First-principles data

Within optB88-vdW//r2SCAN+rVV10, the reaction O-[C6H12BO2]* + HfCl4 → O-HfCl3* + [C6H12BO2]Cl at a full inhibitor layer of pinacolborane (bound by HBpin + H* → BC6H12O2* + H2; 3.3 per nm²) on amorphous HfO2 surface bearing 6.7 OH groups per nm² (lateral cell area: 1.19 nm²) (remark: not checked against measurements; a surface atom is drawn up, over an unknown barrier; an unconfirmed saddle; includes a rearrangement of the surface; one patch of a glass that a learned potential made; other bonds change too; the top may be a constrained point on the way into the layer) is found to have an E_TS relative to the separated reactants of 0.97 eV and a surface reaction barrier starting from the adsorbed state of 1.56 eV.

The reaction MoO2Cl2 → MoO2Cl* + Cl* at a full inhibitor layer of butylphosphonic acid (bound by BuPO3H2 → PC4H10O3* + H*; 3.8 per nm²), less one molecule per cell, on bare C54-TiSi2(001) (1.57 nm² cell, gas at 10 Pa) was studied in transition-state theory on rev-vdW-DF2//r2SCAN+rVV10 (remark: not checked against measurements; from a constrained structure, not a true saddle; no saddle was found; the slab has a lower form; with estimated vibrations), where its log10 of the reactive uptake coefficient at 400 °C equals 0.0.

Within ωB97M-V//r2SCAN+rVV10, the reaction O-H* + Mn(EtCp)2 → O-Mn(EtCp)* + EtCpH (Mn(EtCp)2 = bis(ethylcyclopentadienyl)manganese) on amorphous SiO2 surface bearing 4.1 OH groups per nm² (lateral cell area: 1.45 nm²) (remark: not checked against measurements; one patch of a glass that a learned potential made; the gas's spin state is unsure; the slab has a lower form) is found to have a ΔE_rxn (separated reactants → adsorbed products) of -1.72 eV, an energy of the separated products relative to the separated reactants of -0.42 eV and an annealed-surface reaction energy, separated reactants to separated products of -0.76 eV.

The reaction [C4H10Si]H* + Ru(EtCp)2 → [C4H10Si]Ru(EtCp)* + EtCpH (Ru(EtCp)2 = bis(ethylcyclopentadienyl)ruthenium) at a full inhibitor layer of butylsilane (bound by SiH3(nBu) → SiC4H11* + ½ H2; 5.6 per nm²) on bare TiN(100) (1.78 nm² cell, gas at 10 Pa) was studied in transition-state theory on optB88-vdW//r2SCAN+rVV10 (remark: not checked against measurements; from a constrained structure, not a true saddle; other bonds change too; with estimated vibrations), where its common logarithm of the forward reaction rate coefficient (per second, from the adsorbed state) at 250 °C equals -60.5.

Bis(ethylcyclopentadienyl)ruthenium adsorbed on a full inhibitor layer of butanethiol (bound by BuSH + OH* → C4H9S* + H2O; 4.1 per nm²), less one molecule per cell, on OH-terminated a-MoO3 (4.1 OH/nm²) as a model for molybdenum native oxide (lateral cell area: 1.46 nm²) was studied in transition-state theory on rev-vdW-DF2//r2SCAN+rVV10 (remark: not checked against measurements; one patch of a glass that a learned potential made; with estimated vibrations), where its Arrhenius E_des for intact molecular desorption at 250 °C equals 0.78 eV, its log10 of the rate coefficient for molecular desorption in s⁻¹ at 150 °C equals 9.0, its log10 of the rate coefficient for molecular desorption in s⁻¹ at 250 °C equals 10.8 and its log10 of the rate coefficient for molecular desorption in s⁻¹ at 350 °C equals 12.0.

Within transition-state theory on rev-vdW-DF2//r2SCAN+rVV10, the reaction CoCp2 → C10H9Co* + H* (by C-H scission; CoCp2 = bis(cyclopentadienyl)cobalt) at a full inhibitor layer of (dimethylamino)trimethylsilane (bound by SiMe3(NMe2) → SiC5H14N* + ½ H2; 1.9 per nm²), less one molecule per cell, on bare Ru(0001) (1.57 nm² cell, gas at 10 Pa) (remark: not checked against measurements; an unconfirmed saddle; assumes that the H is carried off; with estimated vibrations) is found to have a log10 of net reaction events per site per second at 150 °C, disregarding competing reactions of 4.3, a log10 of net reaction events per site per second at 250 °C, disregarding competing reactions of 4.2 and a log10 of net reaction events per site per second at 350 °C, disregarding competing reactions of 4.2.

Within transition-state theory on rev-vdW-DF2//r2SCAN+rVV10, the reaction C2H5S* → C2H5* + S* at a full inhibitor layer of ethanethiol (bound by EtSH → C2H5S* + ½ H2; 6.1 per nm²) on bare Cu(111) (1.48 nm² cell) (remark: r2SCAN+rVV10 missed its lab check on layers' densities and losses; a higher saddle may lie on the way; a lower path may exist; a surface atom is also pulled from its site; the product can fall back, so it assumes a further step that takes 1 s; the products may lie far above their lowest places; with estimated vibrations) is found to have a log10 of net reaction events per site per second at 150 °C, disregarding competing reactions of -6.1, a log10 of net reaction events per site per second at 250 °C, disregarding competing reactions of -5.0, a log10 of net reaction events per site per second at 350 °C, disregarding competing reactions of -4.2 and a log10 of net reaction events per site per second at 450 °C, disregarding competing reactions of -3.6.

HfCl4 adsorbed on a full inhibitor layer of FC6H4NH2 (bound by FC6H4NH2 → C6H5NF* + ½ H2; 2.7 per nm²), less one molecule per cell, on clean W(110) (lateral cell area: 1.48 nm²) was studied in transition-state theory on r2SCAN+rVV10 (remark: not checked against measurements; with estimated vibrations), where its Arrhenius E_des for intact molecular desorption at 250 °C equals 1.91 eV, its lg(A/s⁻¹) for desorption of the undissociated molecule, T = 250 °C equals 18.3, its log10 of the rate coefficient for molecular desorption in s⁻¹ at 150 °C equals -4.4, its log10 of the rate coefficient for molecular desorption in s⁻¹ at 250 °C equals -0.1 and its log10 of the rate coefficient for molecular desorption in s⁻¹ at 350 °C equals 2.9.

Tetrakis(dimethylamido)hafnium adsorbed on a full inhibitor layer of pinacolborane (bound by HBpin + H* → BC6H12O2* + H2; 1.7 per nm²), less one molecule per cell, on amorphous Si3N4 with 4.3 NH2 and 4.3 NH per nm² (1.16 nm² cell) was studied in transition-state theory on HSE06-D3(BJ)//r2SCAN+rVV10 (remark: not checked against measurements; crowded by its periodic images; one patch of a glass that a learned potential made; the slab has a lower form; with estimated vibrations), where its Arrhenius E_des for intact molecular desorption at 250 °C equals 1.25 eV, its log10 of the rate coefficient for molecular desorption in s⁻¹ at 150 °C equals 9.9 and its log10 of the rate coefficient for molecular desorption in s⁻¹ at 250 °C equals 12.7.

MoO2Cl2 adsorbed on a full inhibitor layer of trimethoxy(phenyl)silane (bound by SiPh(OMe)3 + H* → SiC8H11O2* + CH4O; 1.8 per nm²) on amorphous Al2O3 with 7.2 OH per nm² (1.11 nm² cell, gas at 10 Pa) was studied in transition-state theory on HSE06-D3(BJ)//r2SCAN+rVV10 (remark: not checked against measurements; one patch of a glass that a learned potential made; the slab has a lower form; with estimated vibrations), where its base-10 logarithm of the equilibrium fractional coverage of the intact adsorbate at 400 °C, without reactions equals -7.7.

Within ωB97M-V//r2SCAN+rVV10, the reaction Ru(EtCp)* + H2 → RuH(EtCp)* + H* (with that H on an atom that held the fragment) on hydroxylated monoclinic ZrO2(-111), with 4.5 bridging OH per nm², carrying the product of O-H* + Ru(EtCp)(dmpd) → O-Ru(EtCp)* + Hdmpd (lateral cell area: 1.33 nm²) (remark: not checked against measurements; a barrierless path may exist; the reference surface relaxed to a lower form; the surface rearranged as it relaxed) is found to have an E_TS relative to the separated reactants of 0.41 eV and a largest barrier from any local minimum along the path of 0.58 eV.

Within transition-state theory on r2SCAN+rVV10, the reaction Ru(EtCp)2 → C14H17Ru* + H* (by C-H scission, on the surface's metal atoms; Ru(EtCp)2 = bis(ethylcyclopentadienyl)ruthenium) on bare tetragonal W2N(001), of the β-Mo2N type (1.46 nm² cell, gas at 10 Pa) (remark: this method missed its lab check on sticking probabilities; crowded by its periodic images; its electronic state is in doubt; the slab has a lower form) is found to have a decadic logarithm of the reverse reaction rate constant, k in s⁻¹, at 250 °C of 6.0.

Within transition-state theory on rev-vdW-DF2//r2SCAN+rVV10, MoO2Cl2 adsorbed on a full inhibitor layer of butanethiol (bound by BuSH + NH2* → C4H9S* + NH3; 3.4 per nm²) on Si(100)-(2×1) with one Si–NH2 and one Si–H per dimer and all Si–NH2 sites along the same edge of the row (1.18 nm² supercell, gas pressure 10 Pa) (remark: not checked against measurements; with estimated vibrations) is found to have a base-10 logarithm of the equilibrium fractional coverage of the intact adsorbate at 400 °C, without reactions of -10.8.

Within transition-state theory on HSE06-D3(BJ)//r2SCAN+rVV10, the reaction O-H* + Ru(tmm)(CO)3 → O-Ru(CO)3(tmm·H)* (Ru(tmm)(CO)3 = tricarbonyl(trimethylenemethane)ruthenium) at a full inhibitor layer of 3-hexyne (bound by hexyne + H* → C6H11*; 2.7 per nm²), less one molecule per cell, on amorphous WO3 with 4.1 OH per nm² (a model of tungsten's native oxide) (1.46 nm² cell, gas at 10 Pa) (remark: not checked against measurements; one patch of a glass that a learned potential made; the product can fall back, so it assumes a further step that takes 1 s; with estimated vibrations) is found to have a log10 of net reaction events per site per second at 150 °C, disregarding competing reactions of -13.8, a log10 of net reaction events per site per second at 250 °C, disregarding competing reactions of -13.8 and a log10 of net reaction events per site per second at 350 °C, disregarding competing reactions of -13.8.

Bis(ethylcyclopentadienyl)ruthenium adsorbed on uncovered cubic TaN(100) in a distorted form (1.54 nm² supercell, gas pressure 10 Pa) was studied in transition-state theory on r2SCAN+rVV10 (remark: not checked against measurements; a structure isn't fully relaxed; the ideal slab's distortion is peculiar to this cell), where its base-10 logarithm of the equilibrium fractional coverage of the intact adsorbate at 250 °C, without reactions equals -2.7.

Within transition-state theory on r2SCAN+rVV10, the reaction O-H* + Ru(tmm)(CO)3 → O-Ru(CO)3(tmm·H)* (Ru(tmm)(CO)3 = tricarbonyl(trimethylenemethane)ruthenium) at a full inhibitor layer of aniline (bound by aniline + OH* → C6H6N* + H2O; 3.6 per nm²), less one molecule per cell, on wurtzite-type CoO(0001) surface with a bridging OH coverage of 5.7 nm⁻² (model of the native oxide of Co) (1.40 nm² supercell, gas pressure 10 Pa) (remark: not checked against measurements; a higher saddle may lie on the way; an unconfirmed saddle; other bonds change too; the product can fall back, so it assumes a further step that takes 1 s; with estimated vibrations) is found to have a log10 of net reaction events per site per second at 150 °C, disregarding competing reactions of -12.8, a log10 of net reaction events per site per second at 250 °C, disregarding competing reactions of -13.0 and a log10 of net reaction events per site per second at 350 °C, disregarding competing reactions of -13.1.

The reaction O-H* + Ru(cymene)(chd) → O-Ru(chd)(cymene·H)* (Ru(cymene)(chd) = (1,3-cyclohexadiene)(p-cymene)ruthenium) on amorphous Ta2O5 with 4.7 OH per nm² (1.27 nm² cell) was studied in optB88-vdW//r2SCAN+rVV10 (remark: r2SCAN+rVV10 missed its lab check on barriers; a lower path may exist; one patch of a glass that a learned potential made; the slab has a lower form), where its surface reaction barrier starting from the adsorbed state equals 1.42 eV and its E_TS relative to the separated reactants equals -0.21 eV.

Bis(ethylcyclopentadienyl)ruthenium adsorbed on a full inhibitor layer of aniline (bound by aniline → aniline*; 1.3 per nm²) on clean Ir(111) (lateral cell area: 1.59 nm²) was studied in transition-state theory on r2SCAN+rVV10 (remark: not checked against measurements; with estimated vibrations), where its Arrhenius E_des for intact molecular desorption at 250 °C equals 1.26 eV, its lg(A/s⁻¹) for desorption of the undissociated molecule, T = 250 °C equals 18.2, its log10 of the rate coefficient for molecular desorption in s⁻¹ at 150 °C equals 3.2, its log10 of the rate coefficient for molecular desorption in s⁻¹ at 250 °C equals 6.1 and its log10 of the rate coefficient for molecular desorption in s⁻¹ at 350 °C equals 8.0.

The reaction Ru(EtCp)2 → C14H17Ru* + H* (by C-H scission; Ru(EtCp)2 = bis(ethylcyclopentadienyl)ruthenium) at a full inhibitor layer of butanethiol (bound by BuSH + OH* → C4H9S* + H2O; 3.8 per nm²), less one molecule per cell, on OH-terminated disordered RuO2 layer on Ru(0001) at 3.8 OH/nm², modelling native ruthenium oxide (lateral cell area: 1.57 nm²) was studied in r2SCAN+rVV10 (remark: not checked against measurements; an unconfirmed saddle; its electronic state is in doubt; one patch of a glass that a learned potential made; the reference layer relaxed to a lower form), where its E_TS relative to the separated reactants equals 1.32 eV, its surface reaction barrier starting from the adsorbed state equals 2.23 eV and its transition-state energy difference between the inhibited and uninhibited surfaces (inhibited − uninhibited, each at its best site) equals 1.74 eV.

Within transition-state theory on rev-vdW-DF2//r2SCAN+rVV10, the reaction O-H* + Ru(EtCp)2 → O-Ru(EtCp)* + EtCpH (Ru(EtCp)2 = bis(ethylcyclopentadienyl)ruthenium) at a full inhibitor layer of (dimethylamino)trimethylsilane (bound by SiMe3(NMe2) + H* → SiC3H9* + C2H7N; 2.3 per nm²), less one molecule per cell, on hydroxylated rutile SnO2(110), with 4.7 terminal OH and 4.7 bridging OH per nm² (1.29 nm² cell, gas at 10 Pa) (remark: not checked against measurements; from a constrained structure, not a true saddle; sensitive to the slab's thickness; the product can fall back, so it assumes a further step that takes 1 s; with estimated vibrations) is found to have a log10 of net reaction events per site per second at 150 °C, disregarding competing reactions of -18.3, a log10 of net reaction events per site per second at 250 °C, disregarding competing reactions of -14.6 and a log10 of net reaction events per site per second at 350 °C, disregarding competing reactions of -11.9.